First-principles data

ZrHf2GeO8 (I-42m, No. 121) | PBEsol | lowest optical phonon at the zone centre (negative if imaginary) 90.52 cm⁻¹ | mean electronic relative permittivity 5.010 | long-wavelength refractive index (mean over directions) 2.238 | birefringence (extraordinary less ordinary index) -0.075
C5H5BrClN (Pca21, No. 29), pressure: 0.5 GPa | r2SCAN+D3(BJ) | lowest optical phonon at the zone centre (negative if imaginary) 14.82 cm⁻¹
Co2PtPd (P4/nmm) | PET-OMat-S (machine-learned potential) | lowest optical phonon at the zone centre (negative if imaginary) 55.10 cm⁻¹
C16Co2F24Se8 (P-1) | rVV10 | lowest optical phonon at the zone centre (negative if imaginary) -98.48 cm⁻¹
NiV (Amm2, No. 38) | MEAM (force field) | lowest optical phonon at the zone centre (negative if imaginary) -93.28 cm⁻¹
C6H7NO3 (P21/m) | r2SCAN+D3(BJ) | lowest optical phonon at the zone centre (negative if imaginary) 51.98 cm⁻¹
wurtzite cadmium monosulfide, input structure: wurtzite (B4) | PBEsol | lowest optical phonon at the zone centre (negative if imaginary) 44.10 cm⁻¹
Cu2CeLaSi2 (P-3m1, No. 164) | SevenNet-0 (machine-learned potential) | lowest optical phonon at the zone centre (negative if imaginary) 69.38 cm⁻¹
AlCsCl2Br2 (R3m, No. 160) | MACE-MPA-0 (machine-learned potential) | lowest optical phonon at the zone centre (negative if imaginary) -253.1 cm⁻¹
Al3Ag7 (C2/m, No. 12) | SevenNet-l3i5 (machine-learned potential) | lowest optical phonon at the zone centre (negative if imaginary) 33.93 cm⁻¹
rock salt barium monosulfide, +1.6% equibiaxial strain in (111) | PBEsol | lowest optical phonon at the zone centre (negative if imaginary) 138.3 cm⁻¹ | mean electronic relative permittivity 4.964 | long-wavelength refractive index (mean over directions) 2.228 | birefringence (extraordinary less ordinary index) -0.014 [experiment: unstrained BaS (Fm-3m): refractive index 2.155 (at 589 nm, 298 K); unstrained BaS (rock-salt, Fm-3m): electronic permittivity 4.64]
In5CdLa (P4/mmm, No. 123) | PBEsol | lowest optical phonon at the zone centre (negative if imaginary) 39.87 cm⁻¹